Simulation summary

| formula | symmetry | functional | result |
|---|---|---|---|
| Ge6 Lu1 Mn6 | P6/mmm | r²SCAN | bare plasma frequency ω<sub>pl</sub> 2.06 eV; Fermi velocity v<sub>F</sub> (rms) 3.26 ×10⁵ m/s; ρλ 39.4 ×10⁻¹⁶ Ω m²; smallest principal plasma frequency 1.26 eV; maximum Drude plasma frequency 2.36 eV; ρλ product along the best axis 30.6 ×10⁻¹⁶ Ω m² |
| Mn7 Ta6 | R-3m | r²SCAN | bare plasma frequency ω<sub>pl</sub> 1.57 eV; Fermi velocity v<sub>F</sub> (rms) 1.34 ×10⁵ m/s; ρλ 29.1 ×10⁻¹⁶ Ω m²; smallest principal plasma frequency 1.55 eV; maximum Drude plasma frequency 1.61 eV; ρλ product along the best axis 27.7 ×10⁻¹⁶ Ω m² |
| Al7 Cu1 La2 | P-4m2 | r²SCAN | bare plasma frequency ω<sub>pl</sub> 2.55 eV; Fermi velocity v<sub>F</sub> (rms) 4.34 ×10⁵ m/s; ρλ 35.9 ×10⁻¹⁶ Ω m²; smallest principal plasma frequency 2.33 eV; maximum Drude plasma frequency 2.65 eV; ρλ product along the best axis 33.3 ×10⁻¹⁶ Ω m² |
| Y5RhPd4 | P4/mmm | r²SCAN | bare plasma frequency ω<sub>pl</sub> 5.38 eV; Fermi velocity v<sub>F</sub> (rms) 6.42 ×10⁵ m/s; ρλ 11.6 ×10⁻¹⁶ Ω m²; smallest principal plasma frequency 4.64 eV; maximum Drude plasma frequency 5.71 eV; ρλ product along the best axis 10.1 ×10⁻¹⁶ Ω m² |
| Mg1 Mn1 Rh2 | P4/mmm | r²SCAN | bare plasma frequency ω<sub>pl</sub> 3.79 eV; Fermi velocity v<sub>F</sub> (rms) 3.70 ×10⁵ m/s; ρλ 14.0 ×10⁻¹⁶ Ω m²; smallest principal plasma frequency 3.63 eV; maximum Drude plasma frequency 3.87 eV; ρλ product along the best axis 13.9 ×10⁻¹⁶ Ω m² |
| Cu1 Mo1 Pd2 | P4/mmm | r²SCAN | bare plasma frequency ω<sub>pl</sub> 6.19 eV; Fermi velocity v<sub>F</sub> (rms) 6.38 ×10⁵ m/s; ρλ 8.75 ×10⁻¹⁶ Ω m²; smallest principal plasma frequency 5.65 eV; maximum Drude plasma frequency 6.44 eV; ρλ product along the best axis 8.08 ×10⁻¹⁶ Ω m² |
| Mo1 Nb1 V1 | I4mm | r²SCAN | bare plasma frequency ω<sub>pl</sub> 6.40 eV; Fermi velocity v<sub>F</sub> (rms) 4.96 ×10⁵ m/s; ρλ 6.49 ×10⁻¹⁶ Ω m²; smallest principal plasma frequency 5.29 eV; maximum Drude plasma frequency 6.89 eV; ρλ product along the best axis 5.65 ×10⁻¹⁶ Ω m² |
| Mg3CuGa12 | P4/mmm | r²SCAN | bare plasma frequency ω<sub>pl</sub> 8.62 eV; Fermi velocity v<sub>F</sub> (rms) 12.6 ×10⁵ m/s; ρλ 8.75 ×10⁻¹⁶ Ω m²; smallest principal plasma frequency 7.76 eV; maximum Drude plasma frequency 9.02 eV; ρλ product along the best axis 8.10 ×10⁻¹⁶ Ω m² |
| Au1 Pa1 Te4 Tl1 | P2<sub>1</sub>/m | r²SCAN+rVV10 | bare plasma frequency ω<sub>pl</sub> 1.89 eV; Fermi velocity v<sub>F</sub> (rms) 4.36 ×10⁵ m/s; ρλ 65.8 ×10⁻¹⁶ Ω m²; smallest principal plasma frequency 0.18 eV; maximum Drude plasma frequency 3.25 eV; ρλ product along the best axis 22.5 ×10⁻¹⁶ Ω m² |
| CrV2O6 | P42/mnm | r²SCAN+U | bare plasma frequency ω<sub>pl</sub> 0.50 eV; Fermi velocity v<sub>F</sub> (rms) 1.18 ×10⁵ m/s; ρλ 254 ×10⁻¹⁶ Ω m²; smallest principal plasma frequency 0.43 eV; maximum Drude plasma frequency 0.61 eV; ρλ product along the best axis 179 ×10⁻¹⁶ Ω m² |
| Ba2 Ge1 Pt1 | Amm2 | r²SCAN | bare plasma frequency ω<sub>pl</sub> 2.23 eV; Fermi velocity v<sub>F</sub> (rms) 3.86 ×10⁵ m/s; ρλ 42.5 ×10⁻¹⁶ Ω m²; smallest principal plasma frequency 1.09 eV; maximum Drude plasma frequency 3.24 eV; ρλ product along the best axis 23.1 ×10⁻¹⁶ Ω m² |
| Ti4GaSb | P4/mcc | r²SCAN | bare plasma frequency ω<sub>pl</sub> 2.41 eV; Fermi velocity v<sub>F</sub> (rms) 2.72 ×10⁵ m/s; ρλ 24.0 ×10⁻¹⁶ Ω m²; smallest principal plasma frequency 2.28 eV; maximum Drude plasma frequency 2.63 eV; ρλ product along the best axis 20.6 ×10⁻¹⁶ Ω m² |
| B6 Hf2 Mo1 | P6/mmm | r²SCAN | bare plasma frequency ω<sub>pl</sub> 5.87 eV; Fermi velocity v<sub>F</sub> (rms) 6.64 ×10⁵ m/s; ρλ 9.97 ×10⁻¹⁶ Ω m²; smallest principal plasma frequency 5.67 eV; maximum Drude plasma frequency 5.96 eV; ρλ product along the best axis 9.86 ×10⁻¹⁶ Ω m² |
| Cu1 Pd3 Y4 | Pmm2 | r²SCAN | bare plasma frequency ω<sub>pl</sub> 4.15 eV; Fermi velocity v<sub>F</sub> (rms) 4.75 ×10⁵ m/s; ρλ 14.7 ×10⁻¹⁶ Ω m²; smallest principal plasma frequency 3.11 eV; maximum Drude plasma frequency 4.97 eV; ρλ product along the best axis 10.7 ×10⁻¹⁶ Ω m² |
| antiperovskite Ni<sub>3</sub>CuN | - | r²SCAN | bare plasma frequency ω<sub>pl</sub> 3.97 eV; Fermi velocity v<sub>F</sub> (rms) 3.11 ×10⁵ m/s; ρλ 10.3 ×10⁻¹⁶ Ω m²; current spin polarisation P 2 % |
| Sb3 Te4 Y8 | C2/m | r²SCAN+rVV10 | bare plasma frequency ω<sub>pl</sub> 2.78 eV; Fermi velocity v<sub>F</sub> (rms) 4.51 ×10⁵ m/s; ρλ 31.4 ×10⁻¹⁶ Ω m²; smallest principal plasma frequency 2.52 eV; maximum Drude plasma frequency 3.04 eV; ρλ product along the best axis 26.7 ×10⁻¹⁶ Ω m² |
| Sc3Ru2RhSn3 | P-62m | r²SCAN | bare plasma frequency ω<sub>pl</sub> 3.17 eV; Fermi velocity v<sub>F</sub> (rms) 2.94 ×10⁵ m/s; ρλ 16.6 ×10⁻¹⁶ Ω m²; smallest principal plasma frequency 2.77 eV; maximum Drude plasma frequency 3.84 eV; ρλ product along the best axis 11.1 ×10⁻¹⁶ Ω m² |
| Ge1 Mn2 | P-62m | r²SCAN | bare plasma frequency ω<sub>pl</sub> 3.38 eV; Fermi velocity v<sub>F</sub> (rms) 3.75 ×10⁵ m/s; ρλ 19.1 ×10⁻¹⁶ Ω m²; smallest principal plasma frequency 3.11 eV; maximum Drude plasma frequency 3.87 eV; ρλ product along the best axis 11.4 ×10⁻¹⁶ Ω m² |
| La2Zn4Ga3Sn | P-4m2 | r²SCAN | bare plasma frequency ω<sub>pl</sub> 3.93 eV; Fermi velocity v<sub>F</sub> (rms) 6.76 ×10⁵ m/s; ρλ 23.9 ×10⁻¹⁶ Ω m²; smallest principal plasma frequency 2.83 eV; maximum Drude plasma frequency 4.37 eV; ρλ product along the best axis 20.7 ×10⁻¹⁶ Ω m² |
| ordered MgIn<sub>0.5</sub>Ga<sub>0.5</sub> | P4/mmm | r²SCAN | bare plasma frequency ω<sub>pl</sub> 9.36 eV; Fermi velocity v<sub>F</sub> (rms) 14.0 ×10⁵ m/s; ρλ 8.19 ×10⁻¹⁶ Ω m²; smallest principal plasma frequency 8.92 eV; maximum Drude plasma frequency 9.57 eV; ρλ product along the best axis 7.93 ×10⁻¹⁶ Ω m² |
| Al2 Ti1 V2 | P4/mbm | r²SCAN | bare plasma frequency ω<sub>pl</sub> 2.67 eV; Fermi velocity v<sub>F</sub> (rms) 2.61 ×10⁵ m/s; ρλ 20.4 ×10⁻¹⁶ Ω m²; smallest principal plasma frequency 1.65 eV; maximum Drude plasma frequency 3.99 eV; ρλ product along the best axis 9.81 ×10⁻¹⁶ Ω m² |
| Bi5 Hf1 Y3 | P6<sub>3</sub>/mcm | r²SCAN+rVV10 | bare plasma frequency ω<sub>pl</sub> 3.08 eV; Fermi velocity v<sub>F</sub> (rms) 4.99 ×10⁵ m/s; ρλ 32.7 ×10⁻¹⁶ Ω m²; smallest principal plasma frequency 1.76 eV; maximum Drude plasma frequency 4.73 eV; ρλ product along the best axis 17.5 ×10⁻¹⁶ Ω m² |
| Eu1 S6 Y3 | P2<sub>1</sub>/m | r²SCAN | bare plasma frequency ω<sub>pl</sub> 0.76 eV; Fermi velocity v<sub>F</sub> (rms) 0.90 ×10⁵ m/s; ρλ 106 ×10⁻¹⁶ Ω m²; smallest principal plasma frequency 0.60 eV; maximum Drude plasma frequency 0.84 eV; ρλ product along the best axis 69.1 ×10⁻¹⁶ Ω m² |
| Bi1 Ru2 Y5 | I4/mcm | r²SCAN | bare plasma frequency ω<sub>pl</sub> 2.40 eV; Fermi velocity v<sub>F</sub> (rms) 2.52 ×10⁵ m/s; ρλ 23.5 ×10⁻¹⁶ Ω m²; smallest principal plasma frequency 2.29 eV; maximum Drude plasma frequency 2.60 eV; ρλ product along the best axis 18.7 ×10⁻¹⁶ Ω m² |